## diamond cubic silicon, Y_i center, charge +1, spin 1, about C3v symmetry, nucleus: Si with 4 Si at 2.34 to 2.36 Å, 4.55 Å from the atom with the most spin, mean of 6 alike
DFT-HSE06 results
remark: the ground state is unsure; the isotropic part lacks core polarization
isotropic ²⁹Si hyperfine coupling a: -12.8 MHz
axial ²⁹Si hyperfine coupling b (A∥ = a + 2b): -0.10 MHz

## amorphous In-Ga-Zn-O (In:Ga:Zn = 4:2:3), O atom (neighbours In at 2.12 Å (which has 5 O), In at 2.16 Å (4 O), In at 2.22 Å (6 O), In at 2.47 Å (6 O); 2.79 Å from the defect) at an O vacancy (charge +1; the missing O was bonded to 3 In and 1 Zn; nearest metals Zn at 2.0 Å, In at 2.1 Å, In at 2.6 Å, In at 3.1 Å and Zn at 3.6 Å)
DFT-r2SCAN results
remark: a learned potential made the glass; it may ionize in a larger cell; this form is never the stable one in HSE06
net s spin on the atom (in its PAW sphere): 0.012 electrons
net p spin on the atom (in its PAW sphere): 0.061 electrons

## clean (0001) facet of Ru, tricarbonyl(trimethylenemethane)ruthenium adsorbed on a full inhibitor layer of C6H6 (bound by C6H6 → C6H6*; 2.5 per nm²), 1.57 nm² cell
transition-state theory on optB88-vdW//r2SCAN+rVV10 results
remark: not checked against measurements; with estimated vibrations
log10 of the rate constant of molecular desorption in s⁻¹ (150 °C): 11.6
log10 of the rate constant of molecular desorption in s⁻¹ (250 °C): 12.7

## CH2CHC on the Si-terminated (110) surface of Mo3Si
RPBE//rev-vdW-DF2 results
remark: the same calculation in rev-vdW-DF2 missed its lab check
formation energy (against CH4(g) and H2(g)): 3.95 eV

## isolated Na⁰–Y⁰ atom pair, lowest electronic state found, relative to the separate atoms
scalar-relativistic Hartree-Fock results
remark: not checked against measurements
interaction energy (0.5 Å apart): 903.3 eV
interaction energy (0.6 Å apart): 516.7 eV
interaction energy (0.7 Å apart): 301.6 eV
interaction energy (0.8 Å apart): 186.8 eV
interaction energy (0.9 Å apart): 123.2 eV
interaction energy (1 Å apart): 85.08 eV

## one Sn atom on free-standing graphene with a divacancy rebuilt as three pentagons and three heptagons, at the transition state for passing through
r2SCAN+rVV10 results
distance from the sheet's mid-plane: 0.03 Å
Bader charge of Sn: 1.67 e
Hirshfeld moment of Sn: 0.00 μB
net spin moment: 0 μB
shortest Sn-C distance: 2.01 Å
deformation energy of the sheet: 10.26 eV

## amorphous SiO2 film surface with an areal OH density of 4.1/nm², tetrakis(ethylmethylamido)hafnium adsorbed on a full inhibitor layer of (dimethylamino)trimethylsilane (bound by SiMe3(NMe2) + H* → SiC3H9* + C2H7N; 2.8 per nm²), 1.45 nm² cell, gas at 10 Pa
transition-state theory on r2SCAN+rVV10 results
remark: not checked against measurements; one patch of a glass that a learned potential made; the slab has a lower form; with estimated vibrations
log10 of the equilibrium fractional coverage by the intact molecule, ignoring reactions (250 °C): -10.3

## dissociative attachment process e + IrHCl3 → H + IrCl3⁻ in the gas phase
B2GP-PLYP-D3(BJ)//ωB97X-D3(BJ) results
remark: not checked against measurements; a ground state's spin is unsure
thermochemical threshold energy at 0 K: -0.72 eV

## OH/4H-SiC(0001) (one OH on every first-layer Si), reaction Mo(CO)6 → Mo(CO)5* + CO, 0.98 nm² cell, gas at 10 Pa
transition-state theory on r2SCAN+rVV10 results
remark: this method missed its lab check on sticking probabilities; on the hexagonally stacked one of this polytype's two terraces
Arrhenius activation energy of the reaction from the adsorbed state (250 °C): 1.48 eV
log10 of the prefactor of the reaction from the adsorbed state in s⁻¹ (250 °C): 13.3
log10 of the rate constant of the reaction from the adsorbed state in s⁻¹ (250 °C): -0.9
log10 of the reverse rate constant in s⁻¹ (250 °C): 6.6
log10 of the reaction probability per collision (250 °C): -14.7

## TiN(111), with a full layer of O in the places of the next N, and H on one O in three, reaction [C5H13O2Si]* + Ru(tmm)(CO)3 → [C5H13O2Si]Ru(tmm)(CO)2* + CO (Ru(tmm)(CO)3 = tricarbonyl(trimethylenemethane)ruthenium) at a full inhibitor layer of trimethoxy(propyl)silane (bound by Si(nPr)(OMe)3 + H* → SiC5H13O2* + CH4O; 1.8 per nm²), 1.62 nm² cell, gas at 10 Pa
transition-state theory on optB88-vdW//r2SCAN+rVV10 results
remark: not checked against measurements; with estimated vibrations
log10 of the net rate per site in s⁻¹, ignoring competing reactions (150 °C): -15.4
log10 of the net rate per site in s⁻¹, ignoring competing reactions (250 °C): -12.5
log10 of the net rate per site in s⁻¹, ignoring competing reactions (350 °C): -10.5

## decomposition of chemisorbed or physisorbed SiH2CH3 to surface-bound SiHCH3 and H on Co/Si-terminated CoSi2(110)
harmonic transition-state theory on optB88-vdW//rev-vdW-DF2 results
remark: the same calculation in rev-vdW-DF2 missed its lab check on barriers
log10 of the forward rate constant in s⁻¹ (200 °C): 11.8
log10 of the forward rate constant in s⁻¹ (300 °C): 12.1
log10 of the forward rate constant in s⁻¹ (400 °C): 12.3
log10 of the backward rate constant in s⁻¹ (300 °C, per site at unit coverages): 12.8

## LiNbO3-type lithium tantalate, Na_i center, with the pure elements as reservoirs
DFT-HSE06 results
remark: a lower state may be missing; the guest may have taken a host atom's site; not checked against measurements
formation energy with Fermi level in mid gap: -1.27 eV
most stable charge with Fermi level in mid gap: 1 e
formation energy with Fermi level at valence band top (charge +1): -4.01 eV

## amorphous In-Ga-Zn-O (In:Ga:Zn = 1:3:2), Ga atom (bonded to 4 O; 3.02 Å from the defect) at interstitial H (charge -1; as H on metal; nearest metals Ga at 1.5 Å, Zn at 2.6 Å, Ga at 3.0 Å, Ga at 3.0 Å and Ga at 3.1 Å)
LAK on r2SCAN geometries results
remark: such values missed their lab check; a learned potential made the glass; usually not the lowest form at this charge
quadrupole coupling C_Q of ⁷¹Ga: 21.1 MHz

## aqueous cleavage of the Si-Cl bond of Si(OSiH3)(OH)2-Cl (a cluster model of SiO2 with leftover Cl) by acid hydrolysis with H3O⁺, 3 further explicit waters, etchant at 1 mol/L, associative path
ωB97M-V/C-PCM//B3LYP-D4 results
remark: this method missed its lab check; probably too high, as the hydronium must stay beside the bond
Gibbs energy barrier at 25 °C (largest rise from the reactants or any minimum reached first): 71.3 kJ/mol
log10 of the Eyring rate per bond in s⁻¹ (25 °C, 1 mol/L of etchant): 0.3

## low-density a-InGaZnO4 (ρ = 5.24 g/cm³), O atom (neighbours Ga at 1.92 Å (which has 4 O), Ga at 1.94 Å (4 O), Zn at 2.00 Å (3 O), Zn at 2.34 Å (4 O); 2.68 Å from the defect) at an O vacancy (charge 0; the missing O was bonded to 2 In and 2 Zn; nearest metals In at 1.7 Å, Zn at 1.9 Å, In at 2.1 Å, Zn at 2.1 Å and Ga at 3.4 Å)
HSE06 on r2SCAN geometries results
remark: such values missed their lab check; a learned potential made the glass
quadrupole coupling C_Q of ¹⁷O: 3.46 MHz
field-gradient asymmetry η: 0.40

## ζ-niobium pentoxide, Ta_Nb center
DFT-r2SCAN results
remark: this charge state isn't settled
distance from the Ta atom to its nearest neighbour, O (charge +2): 1.84 Å
displacement of the Ta atom from the lattice site (charge +2): 0.16 Å

## isolated Zn⁰–Te⁰ atom pair, lowest electronic state found, head-on collision, by centre-of-mass energy
scalar-relativistic CCSD(T) results
remark: not checked against measurements
distance of closest approach (at 1 eV): 1.940 Å
distance of closest approach (at 3 eV): 1.816 Å
distance of closest approach (at 10 eV): 1.606 Å
distance of closest approach (at 30 eV): 1.371 Å
distance of closest approach (at 100 eV): 1.106 Å
distance of closest approach (at 300 eV): 0.882 Å

## 2H-aluminum nitride, C_i center, charge +4, atom: N with 1 C at 1.38 Å and 3 Al at 1.96 to 2.09 Å, 1.4 Å from the defect
HSE06 ΔSCF on r2SCAN geometries results
remark: such values missed their lab check
core-level N 1s binding-energy shift (relative to the perfect crystal): 4.22 eV

## aqueous cleavage of the B-O bond of B(OH)2-OSi(OH)3 (a cluster model of borosilicate glass) by HF with H3PO4, 3 further explicit waters, etchant at 1 mol/L, its parts already together, associative path
PBE0-D3(BJ)/SMD//B3LYP-D4 results
remark: this method missed its lab check
Gibbs energy of the product complex relative to the separated reactants (25 °C): 11.6 kJ/mol

## gaseous Mo(EtCp)(NO), name: (ethylcyclopentadienyl)(nitrosyl)molybdenum
binary-encounter-Bethe (BEB) theory on Hartree-Fock orbitals with an ωB97M-V threshold results
remark: not checked against measurements; its ionization threshold is unsure; Hartree-Fock's electronic state may differ from DFT's; a ground state's spin is unsure
total electron-impact ionization cross section at 8 eV: 0.249 Å²
total electron-impact ionization cross section at 10 eV: 0.711 Å²
total electron-impact ionization cross section at 12 eV: 1.87 Å²
total electron-impact ionization cross section at 15 eV: 3.92 Å²
total electron-impact ionization cross section at 20 eV: 8.47 Å²
total electron-impact ionization cross section at 30 eV: 15.5 Å²

## Fd-3m germanium host with aluminum impurities at 3.12% occupancy of the Ge site (1.4×10²¹ cm⁻³), periodic array of neutral dopants, at the undoped r2SCAN lattice, no spin-orbit coupling, conduction band edge taken at L
DFT-r2SCAN results
remark: not checked against measurements
band velocity relative to the undoped band's (corrected for the array's band folding, at the Fermi surface): 0.99
spectral weight kept by the unfolded band (at the Fermi surface): 91 %
share of the band on Al (at the Fermi surface): 3.2 %
share of the band on the replaced atom before doping (at the Fermi surface): 3.1 %

## N adatom defect in free-standing monolayer MoS2 (2H phase)
r2SCAN+rVV10 results
most stable charge with Fermi level in mid gap: 0.00 e

## acetone adsorbed on Si0.5Ge0.5(100)-(2×1), with one H on each dimer atom, coverage 0.82 per nm², intact
r2SCAN+rVV10 results
remark: one random arrangement of the alloy; at best metastable, as a reacted form is lower in r2SCAN+rVV10
net Bader charge on the adsorbate: -0.03 e
vacuum level shift on adsorption: -0.75 eV

## amorphous Si3N4 with 4.3 NH2 and 4.3 NH per nm², reaction Mo(MeCp)(CO)2(NO) → Mo(MeCp)(CO)(NO)* + CO (Mo(MeCp)(CO)2(NO) = dicarbonyl(methylcyclopentadienyl)(nitrosyl)molybdenum) at a full inhibitor layer of acetic acid (bound by AcOH + NH2* → C2H3O2* + NH3; 4.3 per nm²), less one molecule per cell,, 1.16 nm² cell
optB88-vdW//r2SCAN+rVV10 results
remark: not checked against measurements; its edge-sharing tetrahedra may be unusually reactive; one patch of a glass that a learned potential made; the slab has a lower form
transition-state energy (relative to the separated reactants): 0.74 eV
activation barrier (from the adsorbed state): 1.73 eV
shift of the transition-state energy by the inhibitor (inhibited less uninhibited surface, each at its best site): 0.48 eV
reaction energy (from the separated reactants to the adsorbed products): 0.29 eV
reaction energy (from the separated reactants to the separated products): 0.50 eV